PET-MAD-S 1.6 (machine-learned potential) predicts that IrSeTe (Pmn21) has a compression modulus of 107 GPa. r2SCAN+D3(BJ) gives SiS2-type BeCl2 a compression modulus of 14 GPa. DFT (LDA) predicts that LiNZn (P-43m) has a compression modulus of 121 GPa. r2SCAN+rVV10 gives fcc Al (I4/mmm symmetry prior to optimization) a compression modulus of 94 GPa. In experiments on it, the bulk modulus is 70 GPa. MACE-MPA-0 (machine-learned potential) predicts that C2CoIrLu2 (Pmmm) has a compression modulus of 158 GPa. PBEsol+D3 gives CaS2Sr (P4/mmm) a compression modulus of 58 GPa. rVV10 gives Cl6Na2Re (R-3) (remark: not the ground state) a compression modulus of 19 GPa. DFT-PBE gives LiSbS2 (R-3m) a compression modulus of 44 GPa. PBE+U gives BrCuO2Pb2 (R-3m) a compression modulus of 58 GPa. PET-OMat-S (machine-learned potential) predicts that As3Cr4Na4P (Pmm2) has a compression modulus of 42 GPa. PET-OMat-S (machine-learned potential) predicts that CoIrMn2 (C2/m) (remark: not the ground state) has a compression modulus of 124 GPa. MACE-MPA-0 (machine-learned potential) gives C3Ge2Sn (P3m1) a compression modulus of 137 GPa.